First-principles data

| crystal | symmetry | case | functional | remark | result |
|---|---|---|---|---|---|
| Rb2KVOF5 | I4mm | - | hybrid DFT (HSE06) | - | calculated energy gap between occupied and unoccupied states 4.165 eV; highest spin magnetic moment among all atomic sites 1.039 μB |
| Ba2CuGa3Ge4 | P-4m2 | La incorporated on the Ba sublattice (La_Ba), doped with 25% lanthanum | hybrid DFT (HSE06) | doubtful | D(E) averaged from about 0.4 eV below to about 0.4 eV above EF 0.277 states/eV per atom |
| Ta5Co | Cmmm | - | DFT-PBEsol | - | calculated band gap 0.00 eV |
| InBi(101) slab | P4/nmm | 6.9 Å thick film | hybrid DFT (HSE06) | - | vacuum work function 4.05 eV |
| Y8RuCu2 | C2/m | - | DFT (r2SCAN) | - | lattice parameter along the a axis 17.32 Å; b-axis length 5.143 Å; length of lattice vector c 6.692 Å; density ρ 5.497 g/cm^3; average distance from each atom to its closest neighbor 2.785 Å; conventional-cell β 107.8 ° |
| CaSnN2(10-10) slab | R-3m | 9.5 Å thick film | DFT (r2SCAN) | - | surface energy 2.40 J/m² |
| La2PdAl6 | - | (10-10) film, about 10 Å thick (on the ordered crystal's own axes), with Zn for the outermost Al | DFT-PBEsol | - | vacuum work function 3.00 eV |
| NiAs-type NbS(11-20) slab | - | 4.9 Å thick film | DFT (r2SCAN) | doubtful | D(E) averaged from about 0.2 eV below to about 0.2 eV above EF 0.839 states/eV per atom |
| AgPSe(100) slab | Pnma | 12.3 Å thick film | r2SCAN+SOC | - | vacuum work function 4.57 eV |
| La2Fe2CSi2 | C2/m | - | PET-OMat-S (machine-learned potential) | - | modulus of rigidity (Hill average) 57.57 GPa; aggregate Young's modulus Y (VRH) 144.5 GPa; Poisson's ratio (Hill) 0.255; longitudinal wave velocity of the polycrystalline aggregate 5.351 km s⁻¹; isotropic aggregate VS 3.068 km s⁻¹; elastic Debye temperature θD 389.0 K |
| SbSe | Cm | - | OFR2 | - | D(E) averaged from about 0.4 eV below to about 0.4 eV above EF 0.156 states/eV per atom |
| T′-La2CuO4 | I4/mmm | Br substituting for O (6-fold site), 1 in 20 | DFT (r2SCAN) | - | lattice parameter along the a axis 4.068 Å; length of lattice vector c 12.73 Å; mean dopant-site bond length (CN = 2) 2.338 Å; volumetric strain based on volume per atom 4.754 % |
| Ti3Sb(111) slab | Pm-3m | 7.1 Å thick film | rMS-RPBEl | - | vacuum work function 3.85 eV |
| LaAg2AlIn | P4/mmm | - | optB86b-vdW | - | D(E) averaged from about 0.4 eV below to about 0.4 eV above EF 0.649 states/eV per atom |
| Mg2SeIBr | C2/m | - | PBEsol+D3(BJ) | - | formation enthalpy -1.48 eV per atom |
| Ba3SiO5 | I4/mcm | - | evGW0@r2SCAN | - | calculated maximum gap around the Fermi energy 5.271 eV; calculated energy gap between occupied and unoccupied states 5.271 eV |
| NaBaAgSnSe4(100) slab | I-4 | 14.8 Å thick film | r2SCAN+SOC | - | electron affinity χ 4.06 eV |
| TiTa3Co8 | P-4m2 | Nb substituting for Ta (next to 12 Co and 4 Ta), 1 in 6 | DFT (r2SCAN) | - | D(E) averaged from about 0.4 eV below to about 0.4 eV above EF 1.066 states/eV per atom; spin polarization near EF -0.18 %; net spin magnetic moment per cell 22.77 μB; highest spin magnetic moment among all atomic sites 1.522 μB |
| V4Cr5(110) slab | I4/mmm | 12.2 Å thick film | HISS | doubtful: it includes the strain energy of another functional's geometry | surface energy 3.32 J/m² |
| Co2Ag(10-11) slab | P-3m1 | 6.7 Å thick film | EAM (force field) | - | surface energy 1.37 J/m² |
| Zr4HF3 | I-42m | - | SevenNet-0 (machine-learned potential) | doubtful: it relaxed to a cell whose proportions differ from the given one's by over 8% | volume per atom 15.9 Å³ per atom |
| Ta3AlC2 | P6_3/mmc | Hf incorporated on the Ta sublattice (Hf_Ta) (3-fold site), substituted fraction x = 1/24 | PET-OMAD-S (machine-learned potential) | - | substitution energy -0.38 eV |
| Mo2Ru5Cu | Amm2 | - | r2SCAN+SOC | - | D(E) averaged from about 0.4 eV below to about 0.4 eV above EF 0.750 states/eV per atom |
| PdNi2Al3 | P4/mmm | - | r2SCAN+rVV10 | - | volume per atom 12.5 Å³ per atom |